{"compound": "Ti(N(CH3)2)2Cl2 adsorbed on Si-terminated C54-TiSi2(111) precovered with 3.7 N(CH3)2 per nm²", "system": "1.36 nm² cell", "method": "rev-vdW-DF2", "longest titanium-nitrogen bond length in the adsorbate [angstrom]": 1.88, "longest carbon-nitrogen bond length in the adsorbate [angstrom]": 1.46, "longest titanium-chlorine bond length in the adsorbate [angstrom]": 2.27}